DFT results

Q: What does DFT-r2SCAN give for full-Heusler ScPd2Sn?
A: The elastic shear modulus is 38 GPa and the Young modulus is 103 GPa.

Q: What does DFT-r2SCAN give for sodium yttrium copper selenide (NaY2CuSe4) (space group Cmcm)?
A: The elastic shear modulus is 28 GPa and the Young modulus is 70 GPa.

Q: What does DFT-r2SCAN give for CuAl5O9 (space group P321)?
A: The elastic shear modulus is 152 GPa and the Young modulus is 379 GPa.

Q: What does r2SCAN+rVV10 give for Tl3SrHgTa3O14 (space group R-3m)?
A: The elastic shear modulus is 70 GPa and the Young modulus is 184 GPa.

Task: estimate the DFT-r2SCAN result for rhodium titanium vanadium nitride (Rh2Ti2V2N3) (space group P-3m1).
Answer: elastic shear modulus 123 GPa and Young modulus 313 GPa

Q: What does r2SCAN+rVV10 give for Y2HfTe4S (space group Pnma)?
A: The elastic shear modulus is 28 GPa and the Young modulus is 73 GPa.

Q: What does r2SCAN+rVV10 give for PrClF2 (space group Pnma)?
A: The elastic shear modulus is 33 GPa and the Young modulus is 84 GPa.

Q: What does DFT-r2SCAN give for the Zr-Ga compound Zr5Ga3 (space group P63/mcm)?
A: The elastic shear modulus is 72 GPa and the Young modulus is 179 GPa.